Calculated properties

According to DFT-r2SCAN, SnPt2Sb (#62) has a density of 12.75 g/cm³, an energy above competing phases of 6 meV/atom, a cohesive energy of 4.81 eV/atom and a states at Fermi level of 0.42 per eV per atom.
According to DFT-r2SCAN, Ni16Dy6Si7 (#160) has a density of 8.76 g/cm³, an energy above competing phases of 100 meV/atom and a states at Fermi level of 0.70 per eV per atom.
According to r²SCAN+rVV10, In2BaO4 (#62) has a density of 7.28 g/cm³, an energy above competing phases of -32 meV/atom and a cohesive energy of 4.95 eV/atom.
According to DFT-r2SCAN, Ni12Ge3Si3C (#6) (no spin) has a density of 7.96 g/cm³, a cohesive energy of 4.92 eV/atom and a states at Fermi level of 0.303 per eV per atom.
At the r²SCAN+rVV10 level, InYF6 (#31) shows a density of 5.71 g/cm³, an energy above competing phases of 3 meV/atom and a cohesive energy of 5.23 eV/atom.
According to r²SCAN+rVV10, CaPb(OH)4 (P2/m) has a density of 4.57 g/cm³, an energy above competing phases of 39 meV/atom and a cohesive energy of 4.15 eV/atom.
At the DFT-r2SCAN level, CsCl-type RuTi shows a density of 8.58 g/cm³, an energy above competing phases of -287 meV/atom, a cohesive energy of 6.32 eV/atom and a states at Fermi level of 0.23 per eV per atom.
According to DFT-r2SCAN, SrK2Br3Cl (#26) has a density of 2.94 g/cm³, an energy above competing phases of 18 meV/atom and a cohesive energy of 3.51 eV/atom.
At the DFT-r2SCAN level, PtAcP (#109) shows a density of 11.01 g/cm³, an energy above competing phases of 9 meV/atom, a cohesive energy of 5.68 eV/atom and a states at Fermi level of 0.42 per eV per atom.
As measured, CeAs (Fm-3m) has a cohesive energy of 247 kcal/mol, or 5.36 eV per atom (six-coordinate structure). According to DFT-r2SCAN, NaCl-type cerium arsenide has a density of 6.32 g/cm³, an energy above competing phases of -294 meV/atom, a cohesive energy of 5.17 eV/atom and a states at Fermi level of 0.80 per eV per atom.
Experiment gives Ti2N (P42/mnm) a density of 4.913 g/cm³ (X-ray density). According to DFT-r2SCAN, epsilon-dititanium nitride (#136) has a density of 4.95 g/cm³, an energy above competing phases of -52 meV/atom, a cohesive energy of 6.18 eV/atom and a states at Fermi level of 0.45 per eV per atom.
According to r²SCAN+rVV10, Ta2SeS2 (#160) has a density of 9.15 g/cm³, an energy above competing phases of -8 meV/atom, a cohesive energy of 6.26 eV/atom and a states at Fermi level of 0.19 per eV per atom.